Computed values

Q: What does DFT-r2SCAN give for Ba3SeTe2 (space group #71)?
A: The calculated direct gap Eg,dir is 2.301 eV.